the gas-phase dissociative electron attachment e⁻ + MoF(OH) → Mo(OH) + F⁻ | ωB97M-V//ωB97X-D3(BJ) (remark: not checked against measurements) | thermochemical reaction threshold ΔE(0 K): 2.07 eV
the gas-phase dissociative electron attachment e⁻ + AsH2(OiPr) → AsH(OiPr)⁻ + H | ωB97M-V//ωB97X-D3(BJ) (remark: not checked against measurements) | thermochemical reaction threshold ΔE(0 K): 1.87 eV
the gas-phase dissociative ionization e⁻ + RuMeCl → RuMe + Cl⁺ + 2 e⁻ | r2SCAN-D4//ωB97X-D3(BJ) (remark: not checked against measurements; a ground state's spin is unsure) | thermochemical reaction threshold ΔE(0 K): 16.85 eV
gas-phase ion-pair formation e⁻ + GeH3(iPr) → GeH3⁻ + iPr⁺ + e⁻ | ωB97M-V//ωB97X-D3(BJ) (remark: not checked against measurements) | thermochemical reaction threshold ΔE(0 K): 8.61 eV
the gas-phase dissociative electron attachment e⁻ + Bi(NMe2)3 → Bi(NMe2)2 + NMe2⁻ | PBE0-D3(BJ)//ωB97X-D3(BJ) (remark: not checked against measurements) | thermochemical reaction threshold ΔE(0 K): 1.44 eV
gas-phase dissociative ionization e⁻ + AlH(NMe3) → AlH + NMe3⁺ + 2 e⁻ | PBE0-D3(BJ)//ωB97X-D3(BJ) (remark: not checked against measurements) | thermochemical reaction threshold ΔE(0 K): 8.32 eV
gas-phase dissociative ionization e⁻ + NiH(dmap) → Ni(dmap) + H⁺ + 2 e⁻, dmap: 1-dimethylamino-2-propoxo | r2SCAN-D4//ωB97X-D3(BJ) (remark: not checked against measurements) | thermochemical reaction threshold ΔE(0 K): 16.61 eV
ionizing electron–molecule collision e + Mn(O2CH) → O2CH + Mn⁺ + 2e in the gas phase | B2GP-PLYP-D3(BJ)//ωB97X-D3(BJ) (remark: not checked against measurements) | thermochemical reaction threshold ΔE(0 K): 11.23 eV
gas-phase ion-pair dissociation e⁻ + ZnH2 → ZnH⁺ + H⁻ + e⁻ | r2SCAN-D4//ωB97X-D3(BJ) (remark: not checked against measurements) | thermochemical reaction threshold ΔE(0 K): 10.70 eV
the gas-phase ion-pair formation e⁻ + ReO2H → Re(O)H⁺ + O⁻ + e⁻ | r2SCAN-D4//ωB97X-D3(BJ) (remark: not checked against measurements; a ground state's spin is unsure) | thermochemical reaction threshold ΔE(0 K): 14.22 eV
the gas-phase dissociative ionization e⁻ + InCl(NMe3) → In(NMe3) + Cl⁺ + 2 e⁻ | B2GP-PLYP-D3(BJ)//ωB97X-D3(BJ) (remark: not checked against measurements) | thermochemical reaction threshold ΔE(0 K): 17.47 eV
the gas-phase dissociative electron attachment e⁻ + AlCl2(StBu) → AlCl2 + StBu⁻ | PBE0-D3(BJ)//ωB97X-D3(BJ) (remark: not checked against measurements) | thermochemical reaction threshold ΔE(0 K): 1.80 eV
the gas-phase dissociative electron attachment e⁻ + Ti(NEtMe)4 → Ti(NEtMe)3⁻ + NEtMe | ωB97M-V//ωB97X-D3(BJ) (remark: not checked against measurements) | thermochemical reaction threshold ΔE(0 K): 3.06 eV
gas-phase dissociative ionization e⁻ + TiCl(NMe2)2 → Ti(NMe2)2 + Cl⁺ + 2 e⁻ | B2GP-PLYP-D3(BJ)//ωB97X-D3(BJ) (remark: not checked against measurements) | thermochemical reaction threshold ΔE(0 K): 18.06 eV
TaF4(CO) + F⁺ + 2e⁻ channel in the electron ionization of gas-phase TaF5(CO) | r2SCAN-D4//ωB97X-D3(BJ) (remark: not checked against measurements) | thermochemical reaction threshold ΔE(0 K): 23.33 eV
gas-phase dissociative ionization e⁻ + ZnMeCl → ZnCl + CH3⁺ + 2 e⁻ | B2GP-PLYP-D3(BJ)//ωB97X-D3(BJ) (remark: not checked against measurements) | thermochemical reaction threshold ΔE(0 K): 12.90 eV
gas-phase dissociative electron attachment e⁻ + B(vinyl)Cl2 → B(vinyl)Cl⁻ + Cl | PBE0-D3(BJ)//ωB97X-D3(BJ) (remark: not checked against measurements; a ground state's spin is unsure) | thermochemical reaction threshold ΔE(0 K): 4.57 eV
gas-phase dissociative ionization e⁻ + ZnCl(OtBu) → ZnCl + OtBu⁺ (rearranged) + 2 e⁻ | ωB97M-V//ωB97X-D3(BJ) (remark: not checked against measurements) | thermochemical reaction threshold ΔE(0 K): 9.44 eV
gas-phase dissociative ionization e⁻ + SbMe3 → SbMe2⁺ + CH3 + 2 e⁻ | PBE0-D3(BJ)//ωB97X-D3(BJ) (remark: not checked against measurements) | thermochemical reaction threshold ΔE(0 K): 9.97 eV
dissociative electron attachment to gas-phase W(CO)2(PH3) producing W(CO)2⁻ and PH3 | ωB97M-V//ωB97X-D3(BJ) (remark: not checked against measurements; spin-contaminated) | thermochemical reaction threshold ΔE(0 K): 0.29 eV
SiF2Br + Cl⁺ + 2e⁻ channel in the electron ionization of gas-phase SiF2ClBr | PBE0-D3(BJ)//ωB97X-D3(BJ) (remark: not checked against measurements) | thermochemical reaction threshold ΔE(0 K): 17.71 eV
gas-phase ion-pair formation e⁻ + SnCl(NMe2)2 → Sn(NMe2)2⁺ + Cl⁻ + e⁻ | ωB97M-V//ωB97X-D3(BJ) (remark: not checked against measurements) | thermochemical reaction threshold ΔE(0 K): 5.79 eV
the gas-phase dissociative electron attachment e⁻ + PH(SiH3) → PH + SiH3⁻ | PBE0-D3(BJ)//ωB97X-D3(BJ) (remark: not checked against measurements) | thermochemical reaction threshold ΔE(0 K): 1.50 eV
gas-phase dissociative electron attachment e⁻ + RuMeCl3 → RuMeCl2⁻ + Cl | CCSD(T)//ωB97X-D3(BJ) (remark: not checked against measurements; some of this molecule's thresholds have a large triples correction; a ground state's spin is unsure) | thermochemical reaction threshold ΔE(0 K): -0.02 eV
the gas-phase dissociative ionization e⁻ + NbO2(OH) → NbO(OH) + O⁺ + 2 e⁻ | B2GP-PLYP-D3(BJ)//ωB97X-D3(BJ) (remark: not checked against measurements) | thermochemical reaction threshold ΔE(0 K): 20.58 eV
dissociative electron attachment to gas-phase MnBr(CO)3 producing MnBr(CO)2⁻ and CO | PBE0-D3(BJ)//ωB97X-D3(BJ) (remark: not checked against measurements; the double hybrid and the other functionals disagree; a ground state's spin is unsure) | thermochemical reaction threshold ΔE(0 K): -1.06 eV
the gas-phase dissociative electron attachment e⁻ + WF3Cl2 → WF3Cl + Cl⁻ | B2GP-PLYP-D3(BJ)//ωB97X-D3(BJ) (remark: not checked against measurements; a ground state's spin is unsure) | thermochemical reaction threshold ΔE(0 K): -0.09 eV
gas-phase reaction e + PbS → S⁺ + Pb + 2e | B2GP-PLYP-D3(BJ)//ωB97X-D3(BJ) (remark: not checked against measurements; an atom's spin-orbit lowering may be too small) | thermochemical reaction threshold ΔE(0 K): 14.15 eV
gas-phase dissociative ionization e⁻ + SnH2(NMe3) → SnH2 + NMe3⁺ + 2 e⁻ | r2SCAN-D4//ωB97X-D3(BJ) (remark: not checked against measurements) | thermochemical reaction threshold ΔE(0 K): 8.55 eV
the gas-phase dissociative ionization e⁻ + WHCl5 → WHCl4 + Cl⁺ + 2 e⁻ | PBE0-D3(BJ)//ωB97X-D3(BJ) (remark: not checked against measurements) | thermochemical reaction threshold ΔE(0 K): 15.23 eV
electron-attachment-induced fragmentation of vapor-phase MoO2FCl into MoO2Cl⁻ and neutral F | r2SCAN-D4//ωB97X-D3(BJ) (remark: not checked against measurements; a ground state's spin is unsure) | thermochemical reaction threshold ΔE(0 K): 3.41 eV
gas-phase ion-pair dissociation e⁻ + TaH2Cl2 → TaHCl2⁺ + H⁻ + e⁻ | PBE0-D3(BJ)//ωB97X-D3(BJ) (remark: not checked against measurements) | thermochemical reaction threshold ΔE(0 K): 10.10 eV